First-principles data

formula & symmetry & case & method & remark & result \\
\hline
interstitial Zn in amorphous Al3O3N & - & averaged over cells with only the lowest-energy site of each counted & PBEsol on r2SCAN geometries & not checked against measurements; a learned potential made the glass & transition level above valence band (+2/0) 1.98 eV \\
cubic Sc2O3 & Ia-3 & Zr on Sc's site, in its lowest form at each charge & DFT (r2SCAN) & not checked against measurements & transition level above valence band (+1/-1) 4.38 eV; pressure coefficient of the transition level's height above the valence band (+1/-1) 13 meV/GPa; pressure coefficient of the transition level's depth below the conduction band (+1/-1) -5 meV/GPa \\